tetragonal ordered InSb₀.₅As₀.₅ (I-42d, No. 122); r²SCAN; electronic permittivity by r2SCAN 13.70
orthorhombic Sr₂GeSe₄ (Ama2, No. 40); r²SCAN; electronic permittivity by r2SCAN 5.53
tetragonal zinc beryllium telluride (ZnBeTe₂) (P-4m2, No. 115); r²SCAN; electronic permittivity by r2SCAN 7.35
orthorhombic hafnium carbodiimide (Pbcn, No. 60); r²SCAN; electronic permittivity by r2SCAN 4.11
rhombohedral Sr₃Sc(BO₃)₃ (R-3, No. 148); r²SCAN; electronic permittivity by r2SCAN 3.15
In2S3 (R-3c); r²SCAN; electronic permittivity by r2SCAN 7.81 [measured: In2S3 (I41/amd): electronic permittivity = 6.5]
tetragonal calcium tantalum oxide (Ca₃Ta₂O₈) (I4₁/a, No. 88); r²SCAN; electronic permittivity by r2SCAN 3.88
brownmillerite barium indium oxide; r²SCAN; electronic permittivity by r2SCAN 4.16
monoclinic copper tantalum oxide (CuTaO₃) (C2/m, No. 12); r²SCAN; electronic permittivity by r2SCAN 4.90
orthorhombic strontium niobium oxide (SrNb₆O₁₆) (Amm2, No. 38); r²SCAN; electronic permittivity by r2SCAN 5.73
cubic ordered Mg₀.₇₅Zn₀.₂₅O (Pm-3m, No. 221); r²SCAN; electronic permittivity by r2SCAN 3.42
Cu2Al2SeS3 (C2); r²SCAN; electronic permittivity by r2SCAN 6.23
tetragonal magnesium zinc tin oxide (MgZnSnO₄) (P4₁22, No. 91); r²SCAN; electronic permittivity by r2SCAN 3.67
sodalite-type Cd₄Al₆O₁₂Te; r²SCAN; electronic permittivity by r2SCAN 3.29
tetragonal copper magnesium gallium selenide (CuMg₂GaSe₄) (I-42m, No. 121); r²SCAN; electronic permittivity by r2SCAN 6.14
ZrGeTe3 (Pnma); r²SCAN; electronic permittivity by r2SCAN 13.93